Simulation summary

orthorhombic Ag$_{2}$O(SeO$_{4}$) in Pnnm; HSE06; sizes of the largest moments within atomic spheres (O): 0.37 μB; sizes of the largest moments within atomic spheres (Ag): 0.28 μB
monoclinic Y$_{6}$C$_{2}$S in C2/m; r²SCAN; states at the Fermi level per eV per atom of its element (Y 4d): 0.72; states at the Fermi level per eV per atom of its element (C 2p): 0.070; states at the Fermi level per eV per atom of its element (S 3p): 0.034
orthorhombic Ta$_{3}$WMo$_{8}$ in Immm; r²SCAN; states at the Fermi level per eV per atom of its element (Ta 5d): 0.35; states at the Fermi level per eV per atom of its element (W 5d): 0.36; states at the Fermi level per eV per atom of its element (Mo 4d): 0.35
La5PdTe4 in I4/mmm; r2SCAN+rVV10; interband ε2 (3 eV): 5.1; interband ε2 (5 eV): 8.7